First-principles data

Pb5GeO8 (P-1), on the lattice of SnPb5O8 by r2SCAN+rVV10 → E_onset (α = 10 μm⁻¹) 2.861 eV, R at 589 nm 19.49 %, index of refraction at 589 nm 2.581, 589 nm extinction coefficient 0.000, index of refraction at 193 nm 1.663, 193 nm extinction coefficient 1.472
AgH₂OCl (Pmma), (001) in-plane biaxial strain of -2% by r2SCAN → E_onset (α = 10 μm⁻¹) 4.425 eV, R at 589 nm 9.319 %, index of refraction at 589 nm 1.879, 589 nm extinction coefficient 0.002, index of refraction at 193 nm 1.970, 193 nm extinction coefficient 0.560
PbGe2SSe2 (Imm2) by r2SCANh → E_onset (α = 10 μm⁻¹) 1.751 eV, R at 589 nm 48.61 %, index of refraction at 589 nm 5.135, 589 nm extinction coefficient 1.526, index of refraction at 193 nm 1.150, 193 nm extinction coefficient 2.161
SrGa₂PtO₆ (R3̄) by r2SCAN → E_onset (α = 10 μm⁻¹) 4.511 eV, R at 589 nm 12.94 %, index of refraction at 589 nm 2.124, 589 nm extinction coefficient 0.000, index of refraction at 193 nm 1.405, 193 nm extinction coefficient 1.797
As₂SSe₂ (C2/m), at 1 GPa by MN12-SX (remark: doubtful) → E_onset (α = 10 μm⁻¹) 1.679 eV
LiHSe (Cc) by r2SCAN → E_onset (α = 10 μm⁻¹) 5.133 eV, R at 589 nm 10.38 %, index of refraction at 589 nm 1.950, 589 nm extinction coefficient 0.000, index of refraction at 193 nm 2.548, 193 nm extinction coefficient 1.166
Bi₂InO₄F (C2/m), (001) in-plane biaxial strain of +0.8% by r2SCAN → E_onset (α = 10 μm⁻¹) 3.770 eV, R at 589 nm 17.64 %, index of refraction at 589 nm 2.449, 589 nm extinction coefficient 0.000, index of refraction at 193 nm 2.434, 193 nm extinction coefficient 1.442
Ni2In-type BaF₂, at 4 GPa by HSE06 → E_onset (α = 10 μm⁻¹) 9.134 eV, R at 589 nm 5.376 %, index of refraction at 589 nm 1.604, 589 nm extinction coefficient 0.000, index of refraction at 193 nm 1.713, 193 nm extinction coefficient 0.000 [observed: BaF2 (Fm-3m) at ambient pressure: refractive index = 1.42 (at 10000 nm)]
MgGa₂GeO₆ (R3), in the MgGa₂SnO₆ lattice by r2SCAN0 → E_onset (α = 10 μm⁻¹) 6.040 eV, R at 589 nm 8.571 %, index of refraction at 589 nm 1.828, 589 nm extinction coefficient 0.000, index of refraction at 193 nm 2.125, 193 nm extinction coefficient 0.215
BaBPO₅ (P3₂21) by PBEsol → E_onset (α = 10 μm⁻¹) 6.967 eV, R at 589 nm 7.756 %, index of refraction at 589 nm 1.772, 589 nm extinction coefficient 0.000, index of refraction at 193 nm 2.115, 193 nm extinction coefficient 0.009
β-GaSe, uniaxial [0001] strain of -1% by LDA → E_onset (α = 10 μm⁻¹) 2.633 eV, R at 589 nm 29.38 %, index of refraction at 589 nm 3.361, 589 nm extinction coefficient 0.136, index of refraction at 193 nm 2.175, 193 nm extinction coefficient 2.279 [observed: unstrained GaSe (phase not stated): refractive index = 3 (at 514 nm)]
PbHg₂S₃ (Cc), in the CdHg₂S₃ lattice by r2SCAN → E_onset (α = 10 μm⁻¹) 2.231 eV, R at 589 nm 32.24 %, index of refraction at 589 nm 3.604, 589 nm extinction coefficient 0.280, index of refraction at 193 nm 1.444, 193 nm extinction coefficient 1.851
Zn₄SSeTe₂ (I4̄2m) by PBEsol → E_onset (α = 10 μm⁻¹) 2.517 eV, R at 589 nm 27.86 %, index of refraction at 589 nm 3.219, 589 nm extinction coefficient 0.216, index of refraction at 193 nm 1.741, 193 nm extinction coefficient 2.405
N (Immm), at 1.5 GPa by rev-vdW-DF2 → E_onset (α = 10 μm⁻¹) 7.574 eV, R at 589 nm 4.370 %, index of refraction at 589 nm 1.529, 589 nm extinction coefficient 0.000, index of refraction at 193 nm 1.791, 193 nm extinction coefficient 0.000 [observed: N2 (solid) at ambient pressure: refractive index = 1.22 (4 K)]
InSnO₃ (P3̄1m), under biaxial strain of -2.4% in the (0001) plane, other dimensions fixed by HSE12 → E_onset (α = 10 μm⁻¹) 4.328 eV, R at 589 nm 10.07 %, index of refraction at 589 nm 1.930, 589 nm extinction coefficient 0.000, index of refraction at 193 nm 2.163, 193 nm extinction coefficient 0.851
Zn₃Al₂S₅Se (R3), under biaxial strain of +3% in the (0001) plane, other dimensions fixed by r2SCAN → E_onset (α = 10 μm⁻¹) 3.893 eV, R at 589 nm 17.21 %, index of refraction at 589 nm 2.418, 589 nm extinction coefficient 0.000, index of refraction at 193 nm 2.369, 193 nm extinction coefficient 1.608
CaH₂ (P4₂/mnm) by B3PW91 → E_onset (α = 10 μm⁻¹) 5.425 eV, R at 589 nm 7.179 %, index of refraction at 589 nm 1.732, 589 nm extinction coefficient 0.000, index of refraction at 193 nm 1.761, 193 nm extinction coefficient 1.174
Al₅P₂As₃ (I4̄m2), at 4 GPa by HLE17 → E_onset (α = 10 μm⁻¹) 3.819 eV, R at 589 nm 23.08 %, index of refraction at 589 nm 2.850, 589 nm extinction coefficient 0.000, index of refraction at 193 nm 1.996, 193 nm extinction coefficient 2.838
SrLa₂PbO₆ (R3̄), in the CaLa₂PbO₆ lattice by PBEsol → E_onset (α = 10 μm⁻¹) 3.538 eV, R at 589 nm 15.65 %, index of refraction at 589 nm 2.309, 589 nm extinction coefficient 0.000, index of refraction at 193 nm 2.636, 193 nm extinction coefficient 1.505
Pb₃CdSe₄ (I4/mmm) by GW (G0W0 from r2SCAN) → E_onset (α = 10 μm⁻¹) 2.009 eV, R at 589 nm 47.05 %, index of refraction at 589 nm 5.276, index of refraction at 193 nm 1.019, 193 nm extinction coefficient 1.627
8H-SiC (P63mc), +3.6% shear strain between [11-20] and [1-100] by CAM-B3LYP → E_onset (α = 10 μm⁻¹) 8.608 eV, R at 589 nm 14.22 %, index of refraction at 589 nm 2.211, 589 nm extinction coefficient 0.000, index of refraction at 193 nm 2.524, 193 nm extinction coefficient 0.000 [observed: unstrained SiC (trigonal): refractive index = 2.654 (293 K)]
CsPbBr3 (P4/mbm) by revTPSS → E_onset (α = 10 μm⁻¹) 2.969 eV, R at 589 nm 16.48 %, index of refraction at 589 nm 2.366, 589 nm extinction coefficient 0.029, index of refraction at 193 nm 1.665, 193 nm extinction coefficient 0.596
PbTiO3 (R3m), on the lattice of PbHfO3 by PBEsol → E_onset (α = 10 μm⁻¹) 3.092 eV, R at 589 nm 22.93 %, index of refraction at 589 nm 2.838, 589 nm extinction coefficient 0.000, index of refraction at 193 nm 2.214, 193 nm extinction coefficient 2.256 [observed: unstrained PbTiO3 (tetragonal, P4mm): refractive index = 2.75 (at 589 nm)]
cubic PbHfO3 (Pm-3m) by evGW0@r2SCAN → E_onset (α = 10 μm⁻¹) 3.900 eV, R at 589 nm 18.36 %, index of refraction at 589 nm 2.500, 589 nm extinction coefficient 0.000, index of refraction at 193 nm 2.681, 193 nm extinction coefficient 1.558